Sr3MnO (space group Pm-3m) by r²SCAN+rVV10 -> average volume per atom 28 A^3/atom
BaSrGa2H10 (space group Imm2) by GGA-PBEsol -> average electron effective mass 0.31 m₀
TiPt5P (space group P4/mmm), +3% (001) biaxial strain by GGA-PBEsol -> electronic DOS in a window of about ±0.2 eV centered on the Fermi energy 0.682 states/eV per atom, E_strained − E_unstrained 25.76 meV/atom, average of the two in-plane principal stresses (tension taken as positive) 8.687 GPa
Sc3RhCo2 (space group I4/mmm), at p = 1.5 GPa by BEEF-vdW -> magnetization M 0.0 μB/atom
ZrMo2Se4Te2 (space group Cm), -1.5% (010) biaxial strain by r²SCAN+rVV10 -> average volume per atom 23 A^3/atom
C22H18Cl2N2Pd (space group P-1) by rVV10 (remark: without LO-TO splitting) -> highest Γ-point phonon frequency 3122 1/cm
Ca2LaIn9 (space group I4/mmm) by GGA-PBEsol -> electronic DOS in a window of about ±0.4 eV centered on the Fermi energy 0.513 states/eV per atom
Zr3NbAl2C2 (space group P-3m1) by AM05 -> electronic DOS in a window of about ±0.4 eV centered on the Fermi energy 0.423 states/eV per atom